Calculated properties

## GaAs (gallium monoarsenide), (110) face, film 18.3 angstroms in thickness
PBE+D3(BJ) results
ionisation energy: 4.88 eV
observed: ionisation energy = 5.5 eV (zinc blende, single crystal, (110) face, cleaved in UHV)

## IrSi (iridium monosilicide) (P213), (001) face, film 4.7 angstroms in thickness
DFT-PBE results
ionisation energy: 4.77 eV

## ordered Mg0.5Zn0.5O (R-3m), (11-20) face, film 8.9 angstroms in thickness
HSE06@PBE results
ionisation energy: 6.19 eV

## ordered Sn0.5Ge0.5Se2, isolated sheet
DFT (LDA) results
ionisation energy: 6.04 eV